First-principles data

r2SCAN on r2SCAN+rVV10 geometries gives a surface Hf atom (bonded to 6 O, and to O of the adsorbate; 1.5 Å below the adsorbate-free surface's top heavy atom; one of 2 alike) beside intact adsorbed acetylacetone (enol) on (-111)-oriented monoclinic HfO2 after surface hydroxylation (2.3 × 10¹⁴ terminal and 2.3 × 10¹⁴ bridging OH groups/cm²) (surface coverage 0.76 nm⁻²) (remark: at best metastable, as a reacted form is lower; a bond of the surface opens) a Bader effective charge of hafnium in the ground state of 2.69 e and a net Bader charge of the core-ionized hafnium atom, core-hole charge included of 2.82 e.